First-principles data

α-quartz SiO2(0001) with initially 9.7 Q2 silanols (OH groups) per nm², after 2.8 HF per nm² have adsorbed, 1.44 nm² surface cell; HSE06//r²SCAN+rVV10; Ev of the slab relative to E_vac: -8.63 eV; lowest empty electronic level of the slab, measured from vacuum: -1.58 eV
Si(100)-2×1 with the dangling bond of every dimer atom saturated by one F, etch step (*Si)2(*SiF)CF + HF(g) → (*Si)2CHF + *SiF2 (HF breaking the C-Si dimer bond; C in place of the reacting Si atom), 1.18 nm² surface cell; r²SCAN+rVV10 (remark: its k-points omit Γ, so the gap may be too wide); highest occupied level of the slab relative to the vacuum level before reaction: -6.78 eV; energy of the lowest unoccupied state of the initial slab, referenced to vacuum: -5.40 eV; highest occupied eigenvalue of the reacted slab, referenced to the vacuum level, with no gas-phase products present: -6.67 eV; lowest unoccupied energy level of the slab relative to vacuum after the reaction step and removal of any gaseous product: -5.21 eV